Simulation summary

Within PET-OMAD-S (machine-learned potential), full-Heusler Sr$_2$AuBi is found to have a VRH shear modulus G of 21.77 GPa, a Young's modulus (Voigt–Reuss–Hill average) of 55.03 GPa, a C$_{11}$ of 78.85 GPa, a C$_{12}$ of 18.83 GPa, a C$_{44}$ of 17.53 GPa and an isotropic Poisson ratio (VRH) of 0.264. LiIn$_2$SbTe$_2$ (space group #119) was studied in PET-OMAD-S (machine-learned potential), where its VRH shear modulus G equals 13.83 GPa, its Young's modulus (Voigt–Reuss–Hill average) equals 35.65 GPa, its C$_{11}$ equals 54.76 GPa, its C$_{12}$ equals 11.58 GPa, its C$_{13}$ equals 20.90 GPa and its C$_{33}$ equals 37.60 GPa. Pb$_3$ZnSeTe$_3$ (space group #6) was studied in MACE-MPA-0 (machine-learned potential), where its VRH shear modulus G equals 4.51 GPa, its Young's modulus (Voigt–Reuss–Hill average) equals 12.86 GPa, its isotropic Poisson ratio (VRH) equals 0.427, its longitudinal wave speed c$_L$ in a polycrystal equals 2.314 km/s, its S-wave velocity of the polycrystalline material equals 0.827 km/s and its Debye temperature Θ$_D$ from the average sound velocity equals 84.56 K. K$_2$SnGeBr$_6$ (space group #146) was studied in DFT (r2SCAN), where its VRH shear modulus G equals 2.55 GPa, its Young's modulus (Voigt–Reuss–Hill average) equals 6.66 GPa, its C$_{11}$ equals 10.58 GPa, its C$_{12}$ equals 5.99 GPa, its C$_{13}$ equals 4.17 GPa and its C$_{33}$ equals 5.79 GPa. Within DFT (PBEsol), HfPb$_2$GeO$_8$ (space group #35) is found to have a VRH shear modulus G of 76.31 GPa, a Young's modulus (Voigt–Reuss–Hill average) of 200.2 GPa, an isotropic Poisson ratio (VRH) of 0.312, a longitudinal wave speed c$_L$ in a polycrystal of 5.616 km/s and a S-wave velocity of the polycrystalline material of 2.937 km/s. ZrAuIn (space group #187) was studied in hybrid DFT (HSE06), where its VRH shear modulus G equals 59.90 GPa, its Young's modulus (Voigt–Reuss–Hill average) equals 154.3 GPa, its C$_{11}$ equals 228.3 GPa, its C$_{12}$ equals 103.2 GPa, its C$_{13}$ equals 64.28 GPa and its C$_{33}$ equals 187.6 GPa. SrSO$_4$ (space group #141) was studied in DFT (PBEsol), where its VRH shear modulus G equals 20.33 GPa, its Young's modulus (Voigt–Reuss–Hill average) equals 55.50 GPa, its C$_{11}$ equals 127.5 GPa, its C$_{12}$ equals 9.53 GPa and its C$_{13}$ equals 43.85 GPa. As measured, SrSO4 (celestite, Pnma) has a shear modulus of 21.4 GPa (isotropic polycrystalline average). Within Stillinger-Weber (force field), Cd4ZnSeTe4 (space group R3m) is found to have a VRH shear modulus G of 21.68 GPa, a Young's modulus (Voigt–Reuss–Hill average) of 56.37 GPa, a C$_{11}$ of 80.63 GPa, a C$_{12}$ of 33.39 GPa, a C$_{13}$ of 29.29 GPa and a C$_{33}$ of 78.32 GPa.